Computed values

GFN1-xTB (tight binding) predicts that Be3MgSeTe3 in R3m (-0.8% uniaxial strain along [0001]) has an atomic volume of 22 Å³/atom.
MACE-MPA-0 (machine-learned potential) predicts that Pd2HfMg in #123 has a bulk elastic modulus of 78 GPa.
AM05 gives BaSrMgMoO6 in F-43m (remark: doubtful) a directionally averaged hole effective mass (harmonic mean) of 1.453 mₑ.
SCAN+rVV10 predicts that NaLi2O9 in Imm2 has an atomic volume of 10 Å³/atom.
mBEEF predicts that BaBO3 in P1 (remark: doubtful: it includes the strain energy of another functional's geometry) has an enthalpy of formation of -2.7 eV per atom.
rVV10 gives Pt2ZrS2Te4 in #156 (at 1 GPa) a min. optical phonon freq. at Γ (imag. as negative) of 27.54 cm^-1.
HSE06 hybrid DFT gives MoWSi2C4 in #156 a bulk elastic modulus of 248 GPa.
r2SCAN meta-GGA predicts that Pd2NiIn4 in R-3m (remark: without LO-TO splitting) has a maximum zone-center phonon frequency (no LO-TO splitting) of 203 cm^-1.
PBE0 gives Al3GaAsSb3 in #38 an atomic volume of 28 Å³/atom.
r2SCAN meta-GGA gives HfSi3C4 in P-4m2 (on the lattice of TiSi3C4) (remark: without LO-TO splitting) a maximum zone-center phonon frequency (no LO-TO splitting) of 914 cm^-1.
SevenNet-l3i5 (machine-learned potential) predicts that La2SeSCl2 in Pmn21 has an arithmetic mean of the Voigt and Reuss shear moduli of 21.78 GPa, an aggregate Young's modulus Y (VRH) of 58.01 GPa, a maximum phonon frequency at Γ (simulation cell) of 230.4 cm^-1, a ΔE_mix vs. Pnma LaSeCl and Pnma LaSCl of 4.993 meV/atom, a ν (Hill average) of 0.331 and a longitudinal sound velocity vl (polycrystalline) of 4.107 km/s.
DFT (PBEsol) gives ZrRhAuZn in I-4m2 a min. optical phonon freq. at Γ (imag. as negative) of 111.4 cm^-1.